Simulation summary

* CaAlBSnO6 (R3, No. 146): MS2 (remark: doubtful: it includes the strain energy of another functional's geometry) energy of mixing from CaB2SnO6 and CaAl2SnO6 in the R-3 structure 159.5 meV/atom